Task: estimate the transition-state theory on optB88-vdW//r2SCAN+rVV10 result for the reaction [C4H9S]* + Hf(NMe2)4 → NMe2* + [C4H9S]Hf(NMe2)3 (Hf(NMe2)4 = tetrakis(dimethylamido)hafnium) at a full inhibitor layer of butanethiol (bound by BuSH + OH* → C4H9S* + H2O; 5.2 per nm²), less one molecule per cell, on a-InGaZnO$_{4}$ (6.9 OH/nm²) (1.16 nm² cell, gas at 10 Pa) (remark: not checked against measurements; from a constrained structure, not a true saddle; one patch of a glass that a learned potential made; the slab has a lower form; with estimated vibrations).
Answer: log10 of the rate constant from the adsorbed state in s⁻¹ at 250 °C -5.8